Calculated properties

| Crystal | Symmetry | System | Method | Result |
|---|---|---|---|---|
| Hf2TiC2N | P-3m1 | - | PBEsol | ρλ figure of merit for c-axis transport 25.25 10⁻¹⁶ Ω m² |
| VTi2C2N | P-3m1 | lattice fixed to that of HfTi2C2N | PBEsol | ρλ figure of merit for c-axis transport 25.46 10⁻¹⁶ Ω m² |
| HfTi2C3 | P-3m1 | - | PBE | ρλ figure of merit for c-axis transport 22.34 10⁻¹⁶ Ω m² |
| WMoGe2Si2 | P4/mmm | - | PBEsol | ρλ figure of merit for c-axis transport 36.57 10⁻¹⁶ Ω m²; Hill shear modulus 170.5 GPa; Young's modulus (Voigt–Reuss–Hill average) 400.8 GPa; elastic tensor component C11 387.3 GPa; elastic tensor component C12 121.8 GPa; elastic tensor component C13 96.39 GPa |
| HfMo2WN2 | P4mm | - | PBEsol | ρλ figure of merit for c-axis transport 28.45 10⁻¹⁶ Ω m² |
| LaPd2Ge2 | I4/mmm | lattice fixed to that of LaNi2Ge2 | PBEsol | ρλ figure of merit for c-axis transport 7.968 10⁻¹⁶ Ω m² |
| Hf2VCN2 | P3m1 | lattice fixed to that of Ti2VCN2 | PBE | ρλ figure of merit for c-axis transport 11.66 10⁻¹⁶ Ω m² |
| Hf2ZrCN2 | I4/mmm | - | PBEsol | ρλ figure of merit for c-axis transport 19.03 10⁻¹⁶ Ω m² |
| BaIr2P2 | I4/mmm | - | PBEsol | ρλ figure of merit for c-axis transport 13.84 10⁻¹⁶ Ω m² |
| CoCuMo2 | P4/mmm | lattice fixed to that of CoCuAl2 | PBEsol | ρλ figure of merit for c-axis transport 8.601 10⁻¹⁶ Ω m² |
| InBi | P4/nmm | - | PBE | ρλ figure of merit for c-axis transport 34.84 10⁻¹⁶ Ω m² |
| HfV2WN2 | P4mm | - | PBEsol | ρλ figure of merit for c-axis transport 13.47 10⁻¹⁶ Ω m² |
| LaPd2Si2 | I4/mmm | - | PBE | ρλ figure of merit for c-axis transport 8.570 10⁻¹⁶ Ω m² |
| RuIr | P-6m2 | lattice fixed to that of LiIr | PBEsol | ρλ figure of merit for c-axis transport 3.723 10⁻¹⁶ Ω m² |
| Au2SnBi | P-6m2 | - | PBEsol | ρλ figure of merit for c-axis transport 12.79 10⁻¹⁶ Ω m² |
| NbMoS3Se | P3m1 | - | PBE+D3(BJ) | ρλ figure of merit for c-axis transport 143.2 10⁻¹⁶ Ω m² |
| ZrRuPtSi2 | I-4m2 | - | PBE | ρλ figure of merit for c-axis transport 9.550 10⁻¹⁶ Ω m² |
| LiIr | P-6m2 | - | PBEsol | ρλ figure of merit for c-axis transport 865.3 10⁻¹⁶ Ω m² |
| YCd2Ge2 | P-3m1 | - | PBE | ρλ figure of merit for c-axis transport 15.38 10⁻¹⁶ Ω m² |
| VZr2CN2 | P3m1 | lattice fixed to that of HfZr2CN2 | PBE | ρλ figure of merit for c-axis transport 23.74 10⁻¹⁶ Ω m² |
| TaMo2 | I4/mmm | - | PBE | ρλ figure of merit for c-axis transport 10.21 10⁻¹⁶ Ω m² |
| CaCo2Ge2 | I4/mmm | on the lattice of YCo2Ge2 | PBEsol | ρλ figure of merit for c-axis transport 13.05 10⁻¹⁶ Ω m² |
| NiAg2 | I4/mmm | - | PBEsol | ρλ figure of merit for c-axis transport 11.06 10⁻¹⁶ Ω m² |
| TaMoN | P4/nmm | - | PBEsol | ρλ figure of merit for c-axis transport 65.85 10⁻¹⁶ Ω m² |
| ThCr2Si2-type LaCo2Si2 | - | - | PBE | ρλ figure of merit for c-axis transport 9.140 10⁻¹⁶ Ω m² |
| RhO2 | P42/mnm | - | PBEsol | ρλ figure of merit for c-axis transport 11.78 10⁻¹⁶ Ω m² |
| HfTi2C2N | P-3m1 | - | PBEsol | ρλ figure of merit for c-axis transport 14.67 10⁻¹⁶ Ω m² |
| NiCu | I41/amd | - | PBE | ρλ figure of merit for c-axis transport 12.70 10⁻¹⁶ Ω m² |
| Pd3AuInSn | P3m1 | - | PBE | ρλ figure of merit for c-axis transport 11.33 10⁻¹⁶ Ω m² |
| LaRhGe3 | I4mm | - | PBEsol | ρλ figure of merit for c-axis transport 18.81 10⁻¹⁶ Ω m² |
| LaIrGe3 | I4mm | - | PBE | ρλ figure of merit for c-axis transport 18.22 10⁻¹⁶ Ω m² |
| Zr2NbCN2 | P-3m1 | - | PBE | ρλ figure of merit for c-axis transport 11.81 10⁻¹⁶ Ω m² |